Computed values

a-In–Ga–Zn–O with cation ratio In:Ga:Zn = 1:2:1, random O atom, no defects introduced by LAK with a full core hole on r²SCAN geometries (remark: such values missed their lab check; a learned potential made the glass) → spectral center of mass of the oxygen K-edge XAS within 528–548 eV, after 1 eV broadening and alignment to the measured ZnO peak, mean over 64 sites 538.58 eV, spectral centre of mass of the O K-edge absorption (528 to 548 eV, 1 eV smearing, calibrated using the measured peak of ZnO, minimum among 64 sites) 538.04 eV, highest O K-edge XAS centroid among 64 sites (528–548 eV window, 1 eV broadening, aligned to the experimental peak of ZnO) 539.08 eV, 1σ spread of the O K-edge absorption centroid over 64 sites 0.27 eV, E_centroid (O K-edge XAS, 528–548 eV, 1 eV broadening, calibrated to expt. ZnO peak, avg. of the 6 sites bonded to 2 Ga + 1 Zn) 538.73 eV, O K-edge XAS centroid (528–548 eV, 1 eV broadening, calibrated to the measured ZnO peak, averaged over the 3 O sites bonded to 3 Ga) 539.06 eV
beta-gallium sesquioxide in C2/m, No. 12, Li_i–Li_Ga, charge 0, spin 1/2, on the Ga site with 4 O at a mean 1.84 Å, about C1 symmetry, nucleus: Ga with 4 O at 1.81 to 1.88 Å, 1.88 Å from the atom with the most spin by HSE06 (remark: a lower, rearranged state exists; the isotropic part lacks core polarization) → smallest-magnitude principal value of the ⁶⁹Ga hyperfine tensor -76.6 MHz, intermediate-magnitude principal value of the ⁶⁹Ga hyperfine tensor -79.6 MHz, gallium-69 hyperfine parameter along the principal axis of strongest coupling -81.8 MHz
reaction HCOOH* → CHOH* + O* on Ru(0001) precovered with 2.9 TMM per nm², 1.02 nm² cell, tmm: trimethylenemethane by RPBE//rev-vdW-DF2 (remark: an adsorbed state may be short-lived; the barrier may be too high, as the path starts above the reactants' lowest state) → reverse activation barrier from the separately adsorbed products 1.08 eV
hydrogen interstitial defect in a-In-Hf-O, In/Hf = 5/1, 155-atom cell, configuration 6, Fermi energy at the conduction band edge, ½H2 reference by DD-PBE0 (remark: a learned potential made the glass; not checked against measurements) → lowest defect formation energy over all sites, charge state +1 -1.06 eV, formation energy at the most stable site in charge state -1 (hydride only at charge -1) 0.63 eV
cubic strontium titanium trioxide in Pm-3m, No. 221, Cd_Ti center by r2SCAN (remark: this charge state isn't settled) → cadmium Bader net charge at a total defect charge of +1 1.41 e
monoclinic zirconium(IV) oxide in P2_1/c, No. 14, Si_Zr–N_O, charge +2, spin 1/2, on the O site with 3 Zr at a mean 2.09 Å, about C1 symmetry, nucleus: O with 3 Zr at 2.05 to 2.15 Å, 2.69 Å from the atom with the most spin by PBEsol on HSE06 geometries → isotropic part of the ¹⁷O hyperfine tensor -2.98 MHz, axial component of the ¹⁷O hyperfine tensor, (A∥ − A_iso)/2 -2.37 MHz, N↑ − N↓ in the atom's Voronoi cell 0.014 electrons
SiF2N(CH3)2* dissociating to N(CH3)2* + SiF2* on Mo/Si-terminated tetragonal MoSi2 (110) by RPBE//rev-vdW-DF2 → intrinsic activation energy of the surface step, from the adsorbed reactant 0.98 eV
the reaction CH* → C* + H* on Al/Cu-terminated η2-CuAl(001) (axes b < c < a) by harmonic transition-state theory on RPBE//rev-vdW-DF2 → log10 of the forward rate constant in s⁻¹ at 200 °C -6.2, log10 of the forward rate constant in s⁻¹ at 300 °C -2.7, log10 of the forward rate constant in s⁻¹ at 400 °C -0.3, log10 of the reverse rate coefficient in s⁻¹ per surface site at 300 °C, for unit coverages of the reacting species 3.5
H_Cu defect 3.7 Å below the Cu(110) surface, H relaxed to one side of the vacancy, including the energy of vacancy formation by r²SCAN+rVV10 on rescaled rev-vdW-DF2 geometries (remark: the same calculation in rev-vdW-DF2 missed its lab check on pure metals) → E_f(H_Cu) with μ_H = ½ E(H2, g) and μ_Cu from bulk Cu 1.34 eV
uncovered (110) surface of SnO2 with the rutile structure, ordered monolayer of the carboxylic acid C19H38O2 (R-COOH → RCOO* + H*, R = octadecyl, H* on a surface anion) by BEEF-vdW on rev-vdW-DF2 geometries (remark: this kind of calculation missed its lab check; sensitive to the slab's thickness; at one density or more, not every molecule is bonded to the surface; at one density or more, protons moved, so the layer isn't quite the equation's product) → energetically most favorable coverage on a per-molecule basis (out of 2.33, 3.11 and 4.66) 2.33 molecules/nm²
monoclinic HfO2(001) film on an amorphous SiO2 substrate, Hf atom (bonded to 6 O at 2.01 to 2.23 Å; 2.2 Å from the defect's centre; 4.0 Å into the monoclinic HfO2 from the interface) at an O vacancy (charge 0; 2.5 Å into the monoclinic HfO2 from the interface) in a stack by PBEsol ΔSCF on HSE06 geometries (remark: atoms' shifts narrowly missed their lab check; one small model of the interface; the frozen core made Hf's shifts 21% too large in test molecules) → Hf 4f BE shift vs. the mean BE inside defect-free m-HfO2 -0.56 eV, initial-state binding-energy shift ΔE_init of Hf 4f w.r.t. the interior average of pristine monoclinic-phase HfO2 -0.28 eV, core-hole screening contribution to the Hf 4f binding energy shift, referenced to the average over interior sites of defect-free m-HfO2 -0.28 eV
amorphous Ga-Zn oxide (Ga:Zn = 5:1), O atom (of a hydroxyl; neighbours Ga at 1.93 Å (which has 4 O), Zn at 2.18 Å (3 O), Ga at 2.23 Å (5 O); H at 1.008 Å; 1.01 Å from the defect) at interstitial H (charge -1; as a hydroxyl; nearest metals Ga at 2.4 Å, Ga at 2.6 Å, Zn at 2.6 Å, Ga at 2.7 Å and Zn at 2.9 Å) by HSE06 ΔSCF on r²SCAN geometries (remark: a learned potential made the glass; metals trap two of the electrons; includes a lasting rearrangement of the glass; without the cell's charged background, about 0.2 eV higher per unit of positive charge) → core-electron binding energy shift ΔCEBE of O 1s from the O mean in the defect-free film 1.46 eV
cubic nickel monoaluminide (NiAl) in Pm-3m, No. 221, Cu on one Ni site paired with O displaced from the center of a second, vacant Ni site, CsCl-type structure, 108-site supercell by r2SCAN (remark: not checked against measurements; may include binding to the vacancy beside O; only an order of magnitude, with no vibrational entropy) → log₁₀ Keq for the pairing reaction X + Y ⇌ XY at 100 °C (dilute limit, concentrations normalized per host atom) 1.5, log₁₀ Keq for the pairing reaction X + Y ⇌ XY at 400 °C (dilute limit, concentrations normalized per host atom) 1.5
polar orthorhombic HfO2 (space group 29) with cation-site Sc at 6.25% and compensating O vacancies on 1.56% of the O sublattice, (111) film, -1% biaxial strain, Hf30Sc2O63 SQS cell, homogeneous polarization switching via Pbcm with O crossing the cation planes by LDA (remark: the same calculation in r2SCAN+rVV10 missed its lab check; real films switch at far lower fields) → intrinsic coercive field from the maximum slope of the switching path, forward 20.8 MV/cm, intrinsic coercive field from the maximum slope of the switching path, backward 20.9 MV/cm
wet-etch step in which HF in water breaks the Si-Ge bond of the SiGe cluster model Si(GeH3)(OH)2-GeH3, 2 additional explicit H₂O, etchant at 1 mol L⁻¹, associative reaction path by LC-ωPBE-D3(BJ)/SMD//B3LYP-D4 (remark: this method missed its lab check; ωB97M-V's barriers for Ge and SiGe are far above those from measured etch rates) → ΔG‡ at 25 °C (maximum rise in G from the reactants or any prior minimum) 86.8 kJ/mol, per-bond log10 TST rate (rate in s⁻¹) for 1 M etchant at T = 25 °C -2.4
amorphous In-Ga-Zn oxide (In:Ga:Zn = 5:1:6), In atom (bonded to 4 O; to 5 O without the defect; 2.41 Å from the defect) at an O vacancy holding one H (charge +1; as H on metal; the missing O was bonded to 3 In and 1 Zn; nearest metals Zn at 2.0 Å, In at 2.3 Å, In at 2.4 Å, In at 2.8 Å and In at 2.8 Å) by HSE06 on r²SCAN geometries (remark: such values missed their lab check, which had only other elements; a learned potential made the glass) → ¹¹⁵In NMR quadrupolar coupling parameter C_Q 295 MHz
tetragonal ditantalum silicide (Ta2Si) in I4/mcm, No. 140, freestanding 1.17 nm (101) film, 18 atomic layers thick, terminated on each side by Ta 0.34 Å above the next Si plane before relaxation, current in the [1-1-1] direction at 300 K by PBEsol on rescaled r²SCAN geometries (remark: not checked against measurements) → Sharvin conductance per width GSh/W at a Fermi-level offset of -0.2 eV 5.08 G₀/nm, Sharvin conductance per width GSh/W at a Fermi-level offset of -0.1 eV 4.78 G₀/nm, Sharvin conductance per width GSh/W at a Fermi-level offset of +0.1 eV 4.55 G₀/nm, Sharvin conductance per width GSh/W at a Fermi-level offset of +0.2 eV 4.71 G₀/nm
ZrSiO4 in I41/amd, La on Zr's site, charge +1, spin 1, about C1 symmetry, nucleus: O with 1 Si at 1.65 Å and 1 Zr at 2.11 Å, with the most spin by r²SCAN on HSE06 geometries (remark: the defect's images may have set the spin's place) → quadrupolar coupling constant χ of oxygen-17 -7.64 MHz, N↑ − N↓ in the atom's Voronoi cell 0.489 electrons
pristine m-HfO2(-111), ordered monolayer of the carboxylic acid C12H25NO2 (R-COOH → RCOO* + H*, R = 11-aminoundecyl, H* on a surface anion) by rev-vdW-DF2 (remark: not checked against measurements; a small difference, which magnifies errors) → reaction energy ΔEr per molecule inserted into the monolayer (from 2.29 to 4.58 molecules/nm², negative if downhill) -2.7 eV
Ti(C6H6)2 adsorbed on the Si/Ti-terminated Ti5Si3(0001) surface by rev-vdW-DF2 → ΔZPVE on adsorption -0.03 eV, Bader charge on the adsorbate (net) -0.60 e, adsorption-induced work function change at a coverage of one adsorbate per 1.44 nm² -1.30 eV, highest-frequency harmonic mode of the adsorbate 3128 1/cm
3-atom Mg cluster on the bare ZrN(100) surface, best structure from the search, no reaction with the substrate by RPBE (remark: the same calculation in r2SCAN+rVV10 missed its lab check) → energy gain per atom on clustering of isolated adatoms (positive if clustering is favorable) 0.29 eV, detachment energy of one atom to an isolated adatom 0.45 eV, energy per metal atom referenced to the bulk phase of the metal 0.44 eV, average energy per atom needed to remove all atoms of the cluster from the surface to vacuum as free atoms 0.89 eV
a free-standing (-111) film of 6 cation layers cut from monoclinic (P21/c) Hf0.5Zr0.5O2, Hf and Zr in alternate planes, bare, doped with 2 Nd for Hf and 1 O vacancy per 44 Å² cell, dopants in the outermost cation layer by LDA on r²SCAN+rVV10 geometries (remark: the same calculation in r2SCAN+rVV10 missed its lab check) → dopant segregation energy referenced to the mid-film site, negative when segregation is favored -1.290 eV per Nd
(101) surface of α-cristobalite SiO2 with 4.9 Q³ silanols/nm², band of the symmetric C-H stretch of CH3 bonded to C (mixed with the symmetric C-H stretch of CH2 bonded to C and N; 2 modes per cell) at the reacting site after the step O-H* + SiMe3(NEt2) → O-SiMe2(NEt2)* + CH4, 1.6 nm² surface cell by rev-vdW-DF2 (remark: such values missed their lab check in r2SCAN+rVV10; the product may have lower forms) → harmonic vibrational frequency (intensity-weighted average) 2943 1/cm
AsH3 on a free-standing WSe2 monolayer, intact molecule, surface coverage 0.66 nm^-2 by ωB97M-V//r²SCAN+rVV10 (remark: not checked against measurements) → adsorption energy, defined as E(adsorbate/surface) − E(surface) − E(free adsorbate) -0.23 eV